First-principles data

With rev-vdW-DF2, we obtain for a bilayer of ZrSSe (Se-Zr-S from the bottom) on PtSe2 in AbC AcB stacking (sites lettered from the bottom, anions in capitals, strained to a common lattice) (remark: not checked against measurements) a VBM relative to the vacuum level above of -5.622 eV and a conduction band edge Ec relative to the vacuum level on the upper side of -5.347 eV.
With PBEsol with spin-orbit coupling, we obtain for a SnS-type SnGeSSe monolayer in which Ge and Se sit on the upper side and Sn and S on the lower side (relaxed from a polar start) (remark: not checked against measurements) a VBM relative to the vacuum level above, at 0.80 of the Γ–X line measured from Γ of -4.589 eV and an EC − E_vac,top at 0.85 of the Γ→Y path of -3.675 eV.
With r2SCAN+rVV10, we obtain for a HfSe2-supported SnSSe layer (Se-Sn-S upward) in AbC BaC registry (sites lettered from the bottom, anions in capitals, strained to a common lattice) (remark: not checked against measurements) an E_VBM(Γ) − E_vac (top side) of -6.231 eV, a fraction of the VBM state localized on layer 1 from the bottom of 99 %, a fraction of the VBM state localized on layer 2 from the bottom of 1 %, an E_CBM at M w.r.t. the vacuum above the top surface of -5.471 eV, a layer-projected weight of the conduction band minimum (CBM) on layer 1 from the bottom of 44 % and a layer-projected weight of the conduction band minimum (CBM) on layer 2 from the bottom of 56 %.
Calculations on NbOI2-structured monolayer NbOBr2 (at -1% biaxial strain, relaxed from a polar start) with r2SCAN meta-GGA (remark: not checked against measurements) yield a VBM relative to the vacuum level above of -6.001 eV and a conduction band edge Ec relative to the vacuum level on the upper side of -4.916 eV.
Calculations on GaS 4-layer slab, AbbA/BccB/CbbC/AccA stacking (sites lettered from the bottom, anions in capitals) with optB86b-vdW (remark: not checked against measurements) yield a VBM relative to the vacuum level above of -5.886 eV and a conduction band edge Ec relative to the vacuum level on the upper side of -4.091 eV.